DFT results

Mo2W2Te3S3Se2 in Pm, No. 6; OFR2 (remark: doubtful: it includes the strain energy of another functional's geometry); energy of mixing from WMoS3Se and WMoTe3Se in the R3m structure: -0.287 meV/atom